Simulation summary

We ran HSE06-D3(BJ)//r2SCAN+rVV10 on the reaction Si2H5* + H* → SiH2* + SiH4(g) (elimination from an adsorbed fragment; the group's SiH3 leaves with the other site's H, and its Si atom bonds to that site) at the two atoms of one dimer (Ge-Si2H5 and Ge-H) on H-terminated Ge(001)-(2×1) except at the reaction site (2.56 nm² surface cell) (remark: not checked against measurements; a lower path may exist; a spin crossing wasn't calculated) and found that its activation energy E_a is 2.29 eV and its backward barrier from the adsorbed products is 1.31 eV.
We ran ωB97M-V/SMD//B3LYP-D4 with no outer waters on aqueous [TaO(C2H4NO2)(OH)3]⁻ (distorted octahedral, singlet, ligand bound by 1 O on N and 1 carbonyl O, protonated at amide N; ligand, in any protonation state: acetohydroxamate) and found that its highest occupied MO energy is -8.934 eV, its orbital energy of the possibly diffuse LUMO is 0.905 eV, its implicit-solvent free energy of solvation is -362.7 kJ mol⁻¹ and its total dipole moment (COM origin) is 15.25 D.
We ran B3LYP-D4/C-PCM on the second intermediate in the aqueous cleavage of the Ge-Si bond of Ge(SiH3)(OH)F-SiH3 (a cluster model of SiGe) by HF2⁻ (3 further explicit waters, etchant at 1 mol/L, associative path; at this point: with the bond broken and a new group on the center) and found that its germanium–silicon separation along the bond to the leaving group is 4.106 Å.
When the pre-reactive complex for gas-phase ligand exchange between ScBr3 and SiCl(CH3)3 to form ScBr2Cl and SiBr(CH3)3 (spin singlet) is calculated with ωB97X-D3(BJ), the silicon–bromine distance for the bond that the reaction forms is 4.13 Å and the silicon-bromine bond order from Mayer analysis for the bond that the reaction forms is 0.00.
We ran r2SCAN on HSE06 geometries on the (Sc(Si)–O(i)) defect complex in 4H-silicon carbide (4H polytype, charge 0, spin 1/2, on the quasi-cubic site of Si, about Cs symmetry, nucleus: Sc with 1 O at 2.03 Å and 5 C at 2.08 to 2.77 Å, part of the defect, 2.42 Å from the atom with the most spin) and found that its N↑ − N↓ in the atom's Voronoi cell is 0.072 electrons.
We ran harmonic transition-state theory on RPBE//rev-vdW-DF2 on MoO2* → MoO* + O* on Si-terminated Mo3Si(110) with 14.8 Si/nm² preadsorbed (surface cell area 1.35 nm²) (remark: the surface itself rearranges; an adsorbed state may be short-lived; the layer has a lower arrangement that the search missed; the saddle has no imaginary mode on a rigid slab; a lower path, on which other bonds change too, may exist; the barrier may be too low, as DFT didn't follow the whole path) and found that its 300 °C reverse rate constant per site at unit coverages, log10(k/s⁻¹) is 1.3.
When a single In atom adsorbed on Si(111) with a monolayer of F (one atop each top-layer Si atom) is calculated with transition-state theory on PBEsol with r2SCAN+rVV10's prefactor (remark: the same calculation in r2SCAN+rVV10 missed its lab check on barriers; an idealized termination), the hop frequency per pathway in the easiest direction at 25 °C is 1e+10 s⁻¹ and the hop frequency per pathway in the easiest direction at 100 °C is 2.7e+10 s⁻¹.
We ran r²SCAN on interstitial P in Si2CN4 (Aea2) (remark: the spin is unsure; a lower state may be missing) and found that its unpaired electron number in the q = -3 state is 0.0, its P site-projected magnetic moment inside the PAW augmentation sphere, defect charge +2 is 0.37 μB, its P site-projected magnetic moment inside the PAW augmentation sphere, defect charge 0 is 0.36 μB and its P site-projected magnetic moment inside the PAW augmentation sphere, defect charge -2 is 0.38 μB.
We ran r²SCAN on an O atom (bonded to 1 In, 1 Ga and 2 Zn; 3.54 Å from the defect) at an O vacancy (charge 0; the missing O was bonded to 3 In and 1 Ga; nearest metals In at 1.5 Å, Ga at 1.8 Å, In at 2.3 Å, In at 2.4 Å and Zn at 3.0 Å) in In-Ga-Zn oxide (amorphous, 3:1:2 metal atomic ratio) (remark: not checked against measurements; a learned potential made the glass; it may ionize in a larger cell; with the core hole its sign may differ) and found that its initial-state ΔBE(O 1s) vs. the O mean in the defect-free film is -0.26 eV and its initial-state oxygen 1s core-electron binding energy minus that of the same atom without the defect is -0.07 eV.
We ran r2SCAN on HSE06 geometries on Cr(Hf) in ordered Hf0.5Zr0.5O2 (Pc, #7) (polar orthorhombic phase, Hf and Zr in alternate (001) planes, charge -1, spin 3/2, about C1 symmetry, nucleus: Cr with 6 O at 1.94 to 2.21 Å, part of the defect and with the most spin) (remark: transition-metal guests' couplings missed their lab check; the orbital term is left out, and may be large; in a test radical the isotropic part was over 25% off the all-electron value) and found that its A_iso(⁵³Cr) is 28.6 MHz and its ⁵³Cr dipolar hyperfine coupling A_dip (A∥ = A_iso + 2A_dip) is 1.34 MHz.
We ran LAK with a full core hole on r2SCAN geometries on an O atom (neighbours Ga at 1.82 Å (which has 4 O), Ga at 1.85 Å (4 O), Zn at 2.02 Å (5 O)) in In-Ga-Zn oxide (amorphous, 1:4:1 metal atomic ratio) (quenched structure 6, no defects, broadening of 1 eV, energy axis shifted so the ZnO peak matches experiment) (remark: not checked against measurements; a learned potential made the glass) and found that its absolute height of the 1st of 2 peaks in the oxygen K-edge absorption spectrum is 0.89 Mb and its X-ray absorption cross-section σ at the 2nd of 2 O K-edge peaks is 0.97 Mb.
We ran r2SCAN ΔSCF on r2SCAN+rVV10 geometries on a C atom (bonded to 3 H and N; one of 8 alike) of intact adsorbed Sn(NMe2)4 on hydroxylated monoclinic ZrO2 (-111) facet with 4.5 μ-OH groups per nm² (θ = 0.75 nm⁻²) (remark: its lab check passed, but had no case like this; a bond of the surface opens) and found that its E_B(C 1s) (adsorbate-free surface E_vac = 0, calibrated to one experimental line) is 289.77 eV.
When bulk AlSb (F-43m) in which Mg substitutes for 6.25% of the Al (N_Mg = 1.1×10²¹ cm⁻³) (non-SOC calculation, ordered array of charge-neutral dopants, undoped r2SCAN+rVV10 cell parameters) is calculated with TASK on r2SCAN geometries (remark: not checked against measurements), the calculated band gap of the pristine host is 2.083 eV.
We ran PBE0-D3(BJ)/SMD//B3LYP-D4 on the aqueous cleavage of the Si-Si bond of SiH2(SiH3)-SiH3 (a cluster model of silicon) by HF2⁻ (1 further explicit water, etchant at 1 mol/L, associative path) (remark: this method missed its lab check; with so few waters the separated reactants lie too high, so the etchant seems too reactive) and found that its reactant-complex free energy at 25 °C, referenced to the free reactants is 35.2 kJ mol⁻¹, its ΔG of TS1 for Si-F bond formation at 25 °C with respect to the separate reactants is 70.9 kJ mol⁻¹, its free energy of the adduct intermediate relative to the isolated reactants at 25 °C is 67.0 kJ mol⁻¹, its TS2 free energy relative to the sum of the isolated reactants (Si-Si breaking, transfer of 2 H, T = 25 °C) is 115.1 kJ mol⁻¹ and its Gibbs energy ΔG of the post-reactive complex relative to the reactants at infinite separation (25 °C) is -37.2 kJ mol⁻¹.
When layered hexagonal (held flat) AlN with Mg on 12.5% of the cation sites and Zr on 12.5% of the cation sites, with the dopants confined to every second basal plane (Al36Mg6Zr6N48 cell at its equilibrium lattice parameters) is calculated with r2SCAN+rVV10, the effective coordination number of nitrogen is 4.5 and the mean interatomic distance from N to its bonded neighbors is 1.994 Å.
We ran r2SCAN on PBEsol geometries on antisite disorder in LaSi2 (I41/amd) (long-range order parameter 0.74, where 1 is ordered and 0 random) (remark: from only two cells; the lattice partly rebuilt itself on relaxing; a cell changed shape, which a film might not allow; not fully relaxed) and found that its approximate La share of the projected DOS at the Fermi level is 60 % and its approximate Si share of the projected DOS at the Fermi level is 40 %.
When splitting of chemisorbed Si3H8 into adsorbed SiH3SiHSiH3 and a hydrogen adatom on Si-terminated Mo5Si3(110) is calculated with RPBE//rev-vdW-DF2 (remark: it probably has a faster way to split; a reactant or product has no intact minimum), the apparent activation energy relative to the gas-phase reactant is 0.37 eV.
When O_i point defect near the interface of a-HfO2 on a-InGaZnO4 (1.6 Å from interface 1 on the amorphous InGaZnO4 side, bonds to 1 In, 1 O, 1 Zn in charge state 0 and to 1 Hf, 1 In, 1 Zn in charge state -2) is calculated with HSE (remark: one site in one model), the total spin magnetic moment (q = -1) is 1 μB, the d(O–Zn), shortest bond of the O atom, q = -1 is 2.161 Å, the IAO charge on the oxygen atom (q = -1) is -0.58 e and the peak single-atom spin from Hirshfeld population analysis, on O, in the -1 charge state is 0.84 μB.
When the reaction Ta(CH3)3Cl2* → Ta(CH2)(CH3)2Cl2* + H* on Al-terminated Al3Ta(110) precovered with 3.6 CH3CH(CH2)CH3 per nm² (1.4 nm² cell) is calculated with optB88-vdW//rev-vdW-DF2 (remark: the same calculation in rev-vdW-DF2 missed its lab check on clean surfaces' barriers; the layer rearranges into a higher form than its reference, and a lower one may exist; it binds differently on the clean surface), the transition-state energy relative to that on the clean surface, both referenced to the gas phase is 0.93 eV.
We ran r2SCAN+rVV10 on rev-vdW-DF2 geometries on an ordered monolayer of the sulfonic acid C8H18O3S (R-SO3H → RSO3* + ½ H2, R = octyl) on bare NiAl(110) (3.46 molecules per nm², 2 per cell) (remark: not checked against measurements) and found that its reaction energy per molecule relative to the uncoated surface and gas-phase molecules (negative = favorable) is -2.44 eV and its Φ_bare is 4.88 eV.
When an H atom (neighbours Ga at 1.60 Å (which has 3 O), Zn at 1.96 Å (4 O); nearest O at 2.74 and 2.81 Å) at an O vacancy holding one H (charge -1; as H on metal; the missing O was bonded to 2 Ga and 2 Zn; nearest metals Ga at 1.8 Å, Zn at 2.2 Å, Ga at 2.4 Å, Zn at 3.3 Å and Ga at 3.6 Å) in In-Ga-Zn oxide (amorphous, 1:3:2 metal atomic ratio) is calculated with HSE06 on r2SCAN geometries (remark: such values missed their lab check, which had only other elements; a learned potential made the glass; metals trap two of the electrons, and in HSE06 such forms are almost never as stable as charge +1), the ²H C_Q is 0.084 MHz and the quadrupole asymmetry parameter η is 0.07.
We ran r2SCAN+rVV10 on the reaction Si-N + H2 → Si-H + H-N of one molecule with one Si-N bond in a-SiCN:H with 21 at.% H (modeled as Si46N32C26H28) (at one 1.74 Å bond picked as typical, with the attacked Si bonded to 2 N and 2 C, and the leaving N to 3 Si at angles of 90° and 129° to the bond, at the transition state) (remark: the glass is a bond-switching model; other bonds change too; the highest of 2 saddles; the attacked bond doesn't fully break) and found that its net Bader charge of the silicon atom under attack is 2.95 e, its Bader charge of the leaving nitrogen is -2.20 e, its partial charge (Bader) on the attacking H of the molecule is -0.50 e and its partial charge (Bader) on the transferred H is 0.31 e.
When the reaction Zr(CH3CH(CH2)CH3)Cp2Cl* → Zr(CH3C(CH2)CH3)Cp2Cl* + H* on Al-terminated D023-ZrAl3(110) is calculated with harmonic transition-state theory on rev-vdW-DF2 (remark: this method missed its lab check on barriers), the log10 of the forward rate coefficient in s⁻¹ at 200 °C is 2.6, the log10 of the forward rate coefficient in s⁻¹ at 300 °C is 4.4, the log10 of the forward rate coefficient in s⁻¹ at 400 °C is 5.8 and the 300 °C reverse rate constant per site at unit coverages, log10(k/s⁻¹) is 5.1.
We ran r²SCAN on a gallium vacancy near the interface of an Al2O3 layer on the Ga-terminated GaAs(001) surface (6.1 Å into the GaAs from interface 1, the upper cation-terminated (001) face of GaAs against Al2O3, at a site bonded to 4 As, Fermi level at the VBM of GaAs, against α-Ga) (remark: one site in one model; not converged with the cell's size; a broken-symmetry spin state; not checked against measurements) and found that its defect formation energy E_f for q = -1 is 3.80 eV.